a shorted capacitor of wurtzite Al0.67Sc0.33N (0001) between Pt(111) electrodes, 8 cation planes thick, ordered alloy with zigzag chains of the rarer cation, fcc Pt strained to fit the film, abrupt single-domain model, with 1/3 N removed and 1/3 O added for each outermost cation at its top interface, polarized toward the top interface; PBEsol with a finer k-mesh on r²SCAN+rVV10 geometries (remark: the same calculation in HSE06 missed its lab check); electron injection barrier at the electrode from which the polarization points away: 1.48 eV; electron barrier Φe at the interface with positive bound polarization charge: 1.18 eV; Φp (P pointing away from the interface): 1.26 eV; hole injection barrier at the electrode to which the polarization points: 1.55 eV
a shorted capacitor of polar (Pca21) Hf0.5Zr0.5O2 (001) between W(110) electrodes, 8 cation planes thick, ordered alloy, bcc W strained to fit the film, abrupt single-domain model, polarization counted from cubic fluorite, with 1 O removed for each outermost cation at its top interface, polarized away from the top interface; TASK on r²SCAN+rVV10 geometries (remark: the same calculation in HSE06 missed its lab check); electron injection barrier at the electrode from which the polarization points away: 1.83 eV; electron barrier Φe at the interface with positive bound polarization charge: 2.30 eV; Φp (P pointing away from the interface): 3.53 eV; hole injection barrier at the electrode to which the polarization points: 3.06 eV
P4mm BaTiO3(001) ferroelectric capacitor with RuO2-terminated SrRuO3(001) top and bottom electrodes in short circuit, 21 cation planes thick, ending in BaO, cubic perovskite SrRuO3 strained to fit the film, abrupt single-domain model; TASK on r²SCAN+rVV10 geometries (remark: the same calculation in HSE06 missed its lab check; sensitive to spin; a band edge is near the Fermi level in r2SCAN+rVV10, so carriers may spill into the film); electron injection barrier at the electrode from which the polarization points away: 1.33 eV; electron barrier Φe at the interface with positive bound polarization charge: 0.39 eV; Φp (P pointing away from the interface): 1.28 eV; hole injection barrier at the electrode to which the polarization points: 2.22 eV
P4mm KNbO3(001) ferroelectric capacitor with NbO2-terminated SrNbO3(001) top and bottom electrodes in short circuit, 17 cation planes thick, ending in KO, cubic perovskite SrNbO3 strained to fit the film, abrupt single-domain model, polarity named as it started; PBEsol on r²SCAN+rVV10 geometries (remark: the same calculation in HSE06 missed its lab check; the film lost most of its polarization as it relaxed; sensitive to the k-mesh; carriers spilled into the film in r2SCAN+rVV10, so barriers and fields reflect a pinned band edge, not the interface; rough, as the potential in the film isn't linear); electron injection barrier at the electrode from which the polarization points away: -0.48 eV; electron barrier Φe at the interface with positive bound polarization charge: -0.48 eV; Φp (P pointing away from the interface): 2.00 eV; hole injection barrier at the electrode to which the polarization points: 2.00 eV
wurtzite-phase GaN(0001) film with top and bottom MoSi2(110) electrodes shorted together, 8 cation planes thick, tetragonal MoSi2 strained to fit the film, single domain; r²SCAN+rVV10 (remark: the same calculation in HSE06 missed its lab check; the electrode is strained by up to 5.8%; an electrode reconstructed; an interface reacted; in GaN, electron barriers came out too high and hole barriers too low); electron injection barrier at the electrode from which the polarization points away: 0.73 eV; electron barrier Φe at the interface with positive bound polarization charge: 1.38 eV; Φp (P pointing away from the interface): 1.58 eV; hole injection barrier at the electrode to which the polarization points: 0.92 eV
metal-ferroelectric-metal stack of (001)-oriented P4mm PbTiO3 and Pt(001) electrodes at zero bias, 17 cation planes thick, ending in PbO, at -1% biaxial strain, fcc Pt strained to fit the film, abrupt single-domain model; PBEsol with a finer k-mesh on r²SCAN+rVV10 geometries (remark: the same calculation in HSE06 missed its lab check); electron injection barrier at the electrode from which the polarization points away: 1.22 eV; electron barrier Φe at the interface with positive bound polarization charge: 0.81 eV; Φp (P pointing away from the interface): 0.48 eV; hole injection barrier at the electrode to which the polarization points: 0.89 eV
wurtzite-phase Al0.75Y0.25N (0001) layer between two grounded Si-terminated CoSi2 (111) contacts, 8 cation planes thick, ordered alloy with zigzag chains of the rarer cation, fluorite-type CoSi2 strained to fit the film, abrupt single-domain model; PBEsol on r²SCAN+rVV10 geometries (remark: the same calculation in HSE06 missed its lab check; an electrode reconstructed); electron injection barrier at the electrode from which the polarization points away: 0.64 eV; electron barrier Φe at the interface with positive bound polarization charge: 1.13 eV; Φp (P pointing away from the interface): 2.10 eV; hole injection barrier at the electrode to which the polarization points: 1.60 eV
a shorted capacitor of wurtzite Al0.67Sc0.33N (0001) between Al(111) electrodes, 8 cation planes thick, ordered alloy with zigzag chains of the rarer cation, fcc Al strained to fit the film, abrupt single-domain model, with 1/3 N removed for each outermost cation at its top interface, polarized away from the top interface; LDA on r²SCAN+rVV10 geometries (remark: the same calculation in HSE06 missed its lab check); electron injection barrier at the electrode from which the polarization points away: 0.49 eV; electron barrier Φe at the interface with positive bound polarization charge: 0.79 eV; Φp (P pointing away from the interface): 2.28 eV; hole injection barrier at the electrode to which the polarization points: 1.99 eV